[a mean-field microkinetic model on r2SCAN+rVV10//rev-vdW-DF2 (worse than guessing on published processes)] thermal ALD of Rh on Rh(111) from RhCl3, then H2, doses: 10 Pa for 2 s then 100 Pa for 10 s, with 5 s purges (remark: this model missed its lab check; the slab's lower magnetic state isn't used; self-limited growth): net Rh deposition per ALD cycle at 200 °C = 1.9 atoms/nm², net Rh deposition per ALD cycle at 300 °C = 3.6 atoms/nm²